Computed values

Compound	Case	Functional	Remark	Initial-state Ga 1s binding-energy shift (relative to its element's mean in the defect-free film) [eV]	Initial-state Ga 1s binding-energy shift (relative to the same atom without the defect) [eV]
amorphous In-Ga oxide (In:Ga = 1:2)	Ga atom (bonded to 4 O; 3.66 Å from the defect) at an O vacancy (charge +2; the missing O was bonded to 3 Ga; nearest metals Ga at 2.2 Å, Ga at 2.6 Å, Ga at 2.6 Å, Ga at 3.1 Å and Ga at 3.2 Å)	r2SCAN	not checked against measurements; a learned potential made the glass; includes a lasting rearrangement of the glass; without the cell's charged background, about 0.2 eV higher per unit of positive charge; with the core hole its sign may differ	0.10	-0.04
am-Ga2O3	Ga atom (neighbours O at 1.85, 1.87, 1.87 and 1.90 Å; nearest metal Ga at 2.97 Å; 2.41 Å from the defect) at interstitial H (charge +1; as a hydroxyl; nearest metals Ga at 2.4 Å, Ga at 2.7 Å, Ga at 3.1 Å, Ga at 3.3 Å and Ga at 3.3 Å)	r2SCAN	not checked against measurements; a learned potential made the glass; without the cell's charged background, about 0.2 eV higher per unit of positive charge; with the core hole its sign may differ	0.65	0.24
gallium zinc oxide (amorphous, 5 Ga per 1 Zn)	Ga atom (bonded to 5 O; 3.27 Å from the defect) at an O vacancy holding one H (charge -1; as H on metal; the missing O was bonded to 3 Ga; nearest metals Ga at 1.6 Å, Ga at 1.7 Å, Ga at 2.1 Å, Ga at 3.2 Å and Ga at 3.6 Å)	r2SCAN	not checked against measurements; a learned potential made the glass; metals trap two of the electrons; without the cell's charged background, about 0.2 eV higher per unit of positive charge; with the core hole its sign may differ	-0.82	0.12
gallium zinc oxide (amorphous, 2 Ga per 1 Zn)	Ga atom (bonded to 4 O; 3.93 Å from the defect) at an O vacancy with one H 4.1 Å away (charge -1; as H on metal; the missing O was bonded to 2 Ga and 1 Zn; the metals nearest to the vacant site are Zn at 1.3 Å, Ga at 1.4 Å, Ga at 2.5 Å, Ga at 3.3 Å and Ga at 3.7 Å)	r2SCAN	not checked against measurements; a learned potential made the glass; metals trap two of the electrons; includes a lasting rearrangement of the glass; without the cell's charged background, about 0.2 eV higher per unit of positive charge; with the core hole its sign may differ	-0.10	0.06